DFT results

| compound | symmetry | theory | theoretical band gap [eV] |
|---|---|---|---|
| Mg2Y3Sc | P4/mmm | DFT-HSE06 | 0.00 |